Q: What does r²SCAN+rVV10 give for A15 Nb3Al (Pm-3n)?
A: The shear modulus is 36 GPa and the Young's modulus is 101 GPa.

Q: What does r2SCAN give for a dilute solid solution of fluorine in ZrAl₄C₄ (P-3m1)?
A: The heat of solution of F on C's site is -4.31 eV, the heat of solution of F on C's site at saturation is 0.72 eV and the change of volume by one atom of F on C's site is 2.7 Å³.

Task: estimate the r2SCAN result for HfCrSi (Pnma).
Answer: largest atomic moment 2.52 μB, magnetisation 0.00 T, size of the spin polarisation at Fermi level 0.00 % and lead of parallel spins over the best other order -218 meV per magnetic atom

Task: estimate the r²SCAN+rVV10 result for HfZr₂Rh₃ (Immm).
Answer: bulk modulus 183 GPa

Q: What does r2SCAN give for the (110) face of BeCdGe₂P₄ (I-4)?
A: The surface energy is 0.85 J/m2.

Q: What does r²SCAN+rVV10 give for YMnSi (P4/nmm) (non-spin-polarized)?
A: The volume is 17.7 Å³/atom.

Task: estimate the r²SCAN0 result for Cs₂₄Pr₇WO₂₄ (Cm) (remark: 4f moments left out; the magnetic order is undecided).
Answer: net magnetic moment 0.02 μB/atom

Experimentally, Dy2O3 (Ia-3) has a density of 8300 kg/m³, or 8.3 g/cm³.
Task: estimate the r2SCAN result for dysprosium sesquioxide (Ia-3).
Answer: density 8.33 g/cm³ and energy above competing phases -613 meV/atom

Q: What does r²SCAN+rVV10 give for In₂₄IrAs₇Se₄₈ (P1)?
A: The bulk modulus is 27 GPa.

Task: estimate the HSEsol result for AgHg₂InSe₄ (Cm).
Answer: volume 27.8 Å³/atom

Q: What does RPBE give for the (10-1) face of Fe₃Al₃Ge₂ (P-1) (slab: large)?
A: The adsorption energy of N by RPBE is -0.71 eV, the adsorption energy of O by RPBE is -1.37 eV and the adsorption energy of N less that of O by RPBE is 0.669 eV.

Task: estimate the r2SCAN result for the (021) face of orthoenstatite-type magnesium metagermanate.
Answer: surface energy 1.00 J/m2

Q: What does r2SCAN give for MgFe2PdO6 (R3)?
A: The density is 5.48 g/cm³, the energy above competing phases is 51 meV/atom and the cohesive energy is 4.77 eV/atom.

Q: What does HSE06 give for Be₁₅Ge₁₆BiP₃₂ (P-4)?
A: The volume is 17.8 Å³/atom.

Q: What does r2SCAN give for the (151) face of ordered Mg₁.₅Zn₀.₅Au (Cmmm)?
A: The surface energy is 0.91 J/m2.

Q: What does RPBE give for the (100) face of Gd₃AlO (Pm-3m)?
A: The adsorption energy of H by RPBE is -0.75 eV.

Q: What does r2SCAN give for the (103) surface of LaNb2Ge2 (I4/mmm)?
A: The work function is 3.36 eV.

Task: estimate the r2SCAN result for ScHf₆N₈ (Fm-3m).
Answer: density 11.30 g/cm³, energy above competing phases 28 meV/atom, cohesive energy 7.29 eV/atom and states at Fermi level 0.12 per eV per atom

Q: What does HSEsol give for NbWO₅ (C2/c)?
A: The theoretical least direct gap is 0.69 eV and the density is 7.13 g/cm³.

Q: What does r2SCAN give for the (10-12) face of Ni₂HfSb (P6₃/mmc) (non-spin-polarized)?
A: The surface energy is 1.64 J/m2.

Task: estimate the r2SCAN result for SrNi₅As₃ (Cmcm).
Answer: net magnetic moment 0.00 μB/atom

Q: What does the study of doping limits (r²SCAN, against HSE06's band edges) give for NdZnAsO (P4/nmm)?
A: The n-type doping limit below the conduction-band bottom is 0.54 eV, the p-type doping limit above the valence-band top is -0.80 eV and the lower doping limit is -0.80 eV.

Q: What does r2SCAN give for Rh₃SnBi₂ (Cmcm)?
A: The density is 11.51 g/cm³, the energy above competing phases is 8 meV/atom, the cohesive energy is 4.32 eV/atom and the states at Fermi level is 0.48 per eV per atom.

Task: estimate the HSE06 result for Ca48SnGe7O64 (Fm-3m).
Answer: theoretical band gap 4.42 eV